DFT results

## gaseous NCl3, name: nitrogen trichloride
ωB97M-V//ωB97X-D3(BJ) results
Cl 3p weight in the added electron's orbital for the strongly elongated anion: 90 %
N 2p weight in the added electron's orbital for the strongly elongated anion: 7 %
root-mean-square radius of the extra electron's orbital in the much stretched anion: 1.5 Å